Computed values

Compound  System  Method  Remark  Result
dissociative (e,2e) reaction of gas-phase SnH2 leading to neutral SnH and the H⁺ ion  -  ωB97M-V//ωB97X-D3(BJ)  not checked against measurements  thermochemical threshold E_th(0 K) 16.03 eV
bilayer of a-HfO2 on top of a-Al2O3  Al atom (bonded to 4 O at 1.75 to 1.80 Å; 1.6 Å from the defect's centre; 0.9 Å into the amorphous Al2O3 from the interface) at an O vacancy (charge +2; 1.0 Å into the amorphous Al2O3 from the interface) in a stack  HSE06 ΔSCF  atoms' shifts narrowly missed their lab check; one small model of the interface; includes a wider rearrangement of the stack; the frozen core made Al's shifts 12% off in test molecules  Al 2p core-level shift relative to the same atom in the defect-free structure 0.73 eV